{"compound": "HfZrTiNiPd3As4", "space_group": "Pm", "method": "DFT (r2SCAN)", "DOS at the Fermi level (SOC included) [per eV per atom]": 0.10}
{"compound": "La2PdS3", "space_group": "C2/c", "method": "r2SCAN+rVV10", "effective hole mass along a direction tilted 4° from the c axis [m_0]": 0.34, "mh* (∥ b) [m_0]": 2.3, "m* of holes at 4° from the normal to (100) [m_0]": 5.2}
{"compound": "Y3InS", "space_group": "Cmcm", "method": "r2SCAN+rVV10", "elastic stiffness constant C11 [GPa]": 114, "elastic stiffness constant C12 [GPa]": 54.0, "elastic stiffness constant C13 [GPa]": 42.0, "elastic stiffness constant C22 [GPa]": 96.9, "elastic stiffness constant C23 [GPa]": 46.0, "elastic stiffness constant C33 [GPa]": 147}
{"compound": "Y2Zn5Al3", "space_group": "P-4m2", "method": "DFT (r2SCAN)", "spectral width of the hyperbolic regime [eV]": 0.00, "average imaginary part of the interband relative permittivity (800–2500 nm)": 27}
{"compound": "Hf7Co2Sn2", "space_group": "Imm2", "method": "DFT (r2SCAN)", "absorption cross section per particle volume (C_abs/V) for a small sphere immersed in water, 400 to 700 nm [μm²/μm³]": 14, "absorption cross section per particle volume (C_abs/V) for a small sphere immersed in water, 700 to 1350 nm [μm²/μm³]": 4.9}
{"compound": "HoZrSb", "space_group": "I4/mmm", "method": "r2SCAN+rVV10", "principal EFG component Vzz at the Zr site [×10²¹ V/m²]": 1.26, "Zr-site field-gradient asymmetry parameter": 0.09, "magnitude of e²qQ/h at the Zr site [MHz]": 5.35, "highest nuclear quadrupole resonance frequency of zirconium [MHz]": 1.60, "principal EFG component Vzz at the Sb site [×10²¹ V/m²]": 2.05, "Sb-site field-gradient asymmetry parameter": 0.00}
{"compound": "Ca2ZrNbN4", "space_group": "P2/m", "method": "DFT (r2SCAN)", "spectral width of the hyperbolic regime [eV]": 0.00, "average imaginary part of the interband relative permittivity (800–2500 nm)": 1.4}
{"compound": "KH4F5", "space_group": "I4_1/a", "method": "DFT (r2SCAN)", "conduction-band density-of-states effective mass [m_0]": 0.64, "Nc at 300 K [cm⁻³]": 1.3e+19, "gap to the next-higher conduction band [eV]": 2.84, "hole effective mass [m_0]": 31, "valence band DOS mass [m_0]": 31, "effective density of states for holes at T = 300 K [cm⁻³]": 4.4e+21}
{"compound": "YCuAsO", "space_group": "P4/nmm", "method": "DFT (r2SCAN)", "real permittivity ε′ at 633 nm": 4.8, "ε2 at 633 nm": 1.3}
{"compound": "NpIrSn", "space_group": "Amm2", "method": "DFT (r2SCAN)", "average volume per atom [Å3/atom]": 21.6}
{"compound": "Ta6W5Al", "space_group": "Immm", "method": "DFT (r2SCAN)", "ρ × λ (worst axis) [×10⁻¹⁶ Ω m²]": 13.5}
{"compound": "La3Sn4", "space_group": "Cmcm", "method": "DFT (r2SCAN)", "La 5d partial density of states at the Fermi level per eV per La atom": 0.57, "La 4f partial density of states at the Fermi level per eV per La atom": 0.043, "Sn 5s partial density of states at the Fermi level per eV per Sn atom": 0.023, "Sn 5p partial density of states at the Fermi level per eV per Sn atom": 0.18}
{"compound": "Ca2Ni4ZnGe3", "space_group": "P-4m2", "method": "DFT (r2SCAN)", "ΔHf [eV/atom]": -0.49}
{"compound": "RbLiGa2Cl8", "space_group": "R-3", "method": "r2SCAN+rVV10", "conduction-band density-of-states effective mass [m_0]": 0.62, "Nc at 300 K [cm⁻³]": 1.2e+19, "gap to the next-higher conduction band [eV]": 0.48, "hole effective mass [m_0]": 10, "valence band DOS mass [m_0]": 21, "effective density of states for holes at T = 300 K [cm⁻³]": 2.4e+21}
{"compound": "LaCuAu4Ga2", "space_group": "R-3m", "method": "DFT (r2SCAN)", "unscreened plasma energy of the conduction electrons [eV]": 5.38, "minimum unscreened plasma energy over polarizations [eV]": 3.15, "lowest plasmon frequency [eV]": 12.10, "plasmonic FOM (−Re ε/Im ε) at 633 nm": 0.72, "percentage of solar radiation absorbed by an opaque slab [%]": 32, "luminous transmittance T_lum for a 10 nm thin film [%]": 27}
{"compound": "CsRb2Tl3Br6", "space_group": "C2/m", "method": "r2SCAN+rVV10", "E_above_hull [meV atom⁻¹]": 34, "crystal binding energy relative to isolated atoms [eV/atom]": 2.98, "theoretical density [g/cc]": 4.94, "DFT+SOC formation energy [eV/atom]": -1.404}
{"compound": "LaCuSn2", "space_group": "Cmcm", "method": "DFT (r2SCAN)", "imaginary part of the interband dielectric function at 0.5 eV": 74, "imaginary part of the interband dielectric function at 0.75 eV": 46, "imaginary part of the interband dielectric function at 1 eV": 33, "imaginary part of the interband dielectric function at 1.25 eV": 29, "imaginary part of the interband dielectric function at 1.5 eV": 27, "imaginary part of the interband dielectric function at 2 eV": 20}
{"compound": "Sr3Au8", "space_group": "Immm", "method": "DFT (r2SCAN)", "real permittivity ε′ at 633 nm": -6.6, "ε2 at 633 nm": 9.6}
{"compound": "Ca2NiIr3Ge4", "space_group": "P-4m2", "method": "DFT (r2SCAN)", "bandgap calculated with spin–orbit coupling (SOC) [eV]": 0.00}
{"compound": "Pu4Sb2AsN2", "space_group": "C2/m", "method": "DFT (r2SCAN)", "N 2p PDOS per atom integrated over occupied states": 3.7, "centre of gravity of the occupied N 2p states with respect to the Fermi energy [eV]": -3.48}
{"compound": "InGa2As3", "space_group": "Cc", "method": "r2SCAN+rVV10", "m* of holes at 7° from the normal to (001) [m_0]": 0.30, "hole band mass in a direction inclined at 7° to [100] [m_0]": 0.43, "mh* (∥ b) [m_0]": 0.54}
{"compound": "Y3Pd2Ga4", "space_group": "C2/m", "method": "DFT (r2SCAN)", "ΔHf [eV/atom]": -0.89}
{"compound": "La2Pt2Al", "space_group": "C2/c", "method": "DFT (r2SCAN)", "elastic stiffness constant C44 [GPa]": 27.1, "elastic stiffness constant C55 [GPa]": 33.3, "elastic stiffness constant C66 [GPa]": 38.8, "elastic stiffness constant C15 [GPa]": -3.5, "elastic stiffness constant C25 [GPa]": 3.5, "elastic stiffness constant C35 [GPa]": -2.7}
{"compound": "sodium orthoniobate (Na3NbO4)", "space_group": "C2/m", "method": "DFT (r2SCAN)", "effective hole mass along a direction tilted 18° from the c axis [m_0]": 8.1, "m* of holes at 18° from the normal to (100) [m_0]": 17, "mh* (∥ b) [m_0]": 23}
{"compound": "HgAs2", "space_group": "C2/m", "method": "r2SCAN+rVV10", "unscreened plasma energy of the conduction electrons [eV]": 2.25, "minimum unscreened plasma energy over polarizations [eV]": 1.16, "lowest plasmon frequency [eV]": 0.74, "threshold photon energy ħω_ib for interband absorption [eV]": 1.13, "energy width of the transparent range above the plasmon [eV]": 0.40, "percentage of solar radiation absorbed by an opaque slab [%]": 62}
{"compound": "Pd7GaP2", "space_group": "I4/mmm", "method": "DFT (r2SCAN)", "Pd–P nearest-neighbor distance [Å]": 2.37, "Pd–Ga nearest-neighbor distance [Å]": 2.78}
{"compound": "Rb2BiPaO6", "space_group": "Fm-3m", "method": "DFT (r2SCAN)", "ΔHf [eV/atom]": -2.33}
{"compound": "tyrrellite (CuCo2Se4)", "method": "hybrid DFT (HSE06)", "calculated Eg [eV]": 0.00}
{"compound": "K3Na2PuO6", "space_group": "C2/m", "method": "DFT (r2SCAN)", "ΔHf [eV/atom]": -2.13}
{"compound": "Nb4ZnC2P", "space_group": "P-6m2", "method": "DFT (r2SCAN)", "bulk modulus [GPa]": 187}
{"compound": "Ba2PdBi6", "space_group": "P-3m1", "method": "r2SCAN+rVV10", "Ba 5d partial density of states at the Fermi level per eV per Ba atom": 0.60, "Pd 4d partial density of states at the Fermi level per eV per Pd atom": 0.43, "Bi 6s partial density of states at the Fermi level per eV per Bi atom": 0.067, "Bi 6p partial density of states at the Fermi level per eV per Bi atom": 0.74}
{"compound": "La2Pt4ZnAs3", "space_group": "P-4m2", "method": "DFT (r2SCAN)", "imaginary part of the interband dielectric function at 3 eV": 12, "imaginary part of the interband dielectric function at 5 eV": 8.2}